{"compound": "ZnSi3P2", "space_group": "C2, no. 5", "method": "LAK", "V/N [Å^3/atom]": 19.8}
{"compound": "Ga2Au2SiO4", "space_group": "P21/c, no. 14", "method": "r2SCAN", "total magnetic moment per atom [μB per atom]": 0.00}
{"compound": "TiCu2Cs2Te4", "space_group": "C222, no. 21", "system": "(010)-oriented surface", "method": "r2SCAN", "remark": "may be polar", "surface energy σ [J/m^2]": 0.68}
{"compound": "Li6Mn4TeF12", "space_group": "I-43m", "method": "r2SCAN+U", "site magnetic moment (max.) [Bohr magnetons]": 4.06, "magnetisation μ0M [T]": 0.00, "FM stabilisation energy against the most favourable competing order [meV per magnetic atom]": -4}
{"compound": "Ir2CoNiO6", "space_group": "R3, no. 146", "method": "r2SCAN+U", "calculated band-gap energy [eV]": 0.00}
{"compound": "PtI2Br2", "space_group": "Cmmm, no. 65", "method": "r2SCAN+rVV10", "V/N [Å^3/atom]": 29.9}
{"compound": "TeO2", "space_group": "P212121, no. 19", "system": "(010)-oriented surface", "method": "r2SCAN+rVV10", "surface energy σ [J/m^2]": 0.65}
{"compound": "Cu2SrF6", "space_group": "C2/c, no. 15", "method": "r2SCAN", "mass per unit volume [g/cm³]": 4.50, "ΔE vs. competing phases [meV/atom]": 40, "E_coh [eV per atom]": 4.26}